Calculations on reconstructed clean C54-TiSi2(001) after adsorption of 7.7 I per nm² (1.57 nm² cell) with r2SCAN+rVV10 (remark: a rebuilt layer, which a real surface needn't reach; from a provisional projection) yield an ICOHP before modification, averaged over the intact back bonds to the Si and Ti neighbors of surface Ti that goes on to bind 1 added I of -1.88 eV and a ⟨ICOHP⟩ after modification (intact back bonds to Si and Ti, surface Ti with 1 added I) of -1.58 eV.